Simulation summary

Al2 As1 P1 (space group P4̄m2, No. 115), +2% [110] uniaxial strain, lateral dimensions fixed by PBEsol (remark: without LO-TO splitting) -> highest-frequency Γ mode without LO–TO splitting 427 cm-1
Sn3GeS8, sheet by PBEsol -> conduction band minimum below the vacuum level 5.5 eV